* amorphous WO3 with 4.1 OH per nm² (a model of tungsten's native oxide) versus methylated amorphous SiO2 (a model of SiOCH), with 2.8 Si-CH3 and 1.4 OH per nm², initial uptake of bis(ethylcyclopentadienyl)ruthenium after the inhibitor bis(dimethylamino)dimethylsilane (100 Pa; a layer with a one-molecule gap in each cell wherever it stays, which leaves SiOCH with none), at 10 Pa precursor: transition-state theory on r²SCAN+rVV10 (no better than guessing on published processes) (remark: this method missed its lab check on sticking probabilities; first steps on ideal surfaces, not a film's selectivity; one patch of a glass that a learned potential made; the limits are for a further step that takes 1 s or no time; the slab may have a lower form; this approach missed its lab check on selectivity; uptake on SiOCH may be too high; uptake on oxidised W is rough) log₁₀ of uptake rate on oxidized W over SiOCH (lower limit, 150 °C) 3.3, upper end of the estimated range of log10 of the oxidized W to SiOCH uptake rate ratio at 150 °C 7.3
* MgAl₂O₄ glass, reaction Mg-O + H2O → Mg-OH + H-O of one molecule with one Mg-O bond, at one 2.05 Å bond picked as typical, with the attacked Mg bonded to 5 O, and the leaving O to 3 Al and 1 Mg at angles of 96°, 111° and 114° to the bond, at the transition state: r²SCAN+rVV10 (remark: a learned potential made the glass; other bonds change too; the attacked bond doesn't fully break) Mg···O separation of the attacked centre and the leaving atom 2.22 Å, distance of the molecule's oxygen atom from the attacked magnesium atom 2.68 Å, O(molecule)–H(transferred) distance 1.20 Å, leaving O–transferred H separation 1.18 Å
* zinc blende Ga0.75Sc0.25N with B on 12.5% of the cation sites, stress-free, one quasi-random Ga30Sc12B6N48 cell: DFT-LDA (remark: not checked against measurements) total energy difference with respect to the wurtzite phase 32.8 meV per formula unit
* a-In–Ga–Zn–O with cation ratio In:Ga:Zn = 2:1:3, Ga atom (bonded to 4 O; 3.61 Å from the defect) at an O vacancy holding two H (charge 0; as two H on metals; the missing O was bonded to 1 In and 2 Zn; nearest metals Zn at 2.2 Å, In at 2.2 Å, Zn at 2.4 Å, In at 2.9 Å and Zn at 3.2 Å): r2SCAN meta-GGA (remark: not checked against measurements; a learned potential made the glass; with the core hole its sign may differ) initial-state Ga 1s core-level shift (CLS) from the mean Ga binding energy in the defect-free film -0.13 eV, change in the atom's initial-state Ga 1s binding energy on introducing the defect 0.17 eV